Computed values

HSE06 hybrid DFT predicts that double perovskite La2MgPtO6 has a computed direct gap E_g^dir of 3.96 eV.
r²SCAN+rVV10 predicts that MnCl4 (P2/c) has a computed direct gap E_g^dir of 1.30 eV.